Calculated properties

At the WC level, Ga2BAl3As6 [P31m] (remark: doubtful: it includes the strain energy of another functional's geometry) shows a GaAlAs2–BAlAs2 mixing energy (P3m1 endmembers as reference) of -32.19 meV/atom.
At the WC level, ordered Ga0.5Al1.5BAs3 [P31m] (remark: doubtful: it includes the strain energy of another functional's geometry) shows a GaAlAs2–BAlAs2 mixing energy (P3m1 endmembers as reference) of -30.65 meV/atom.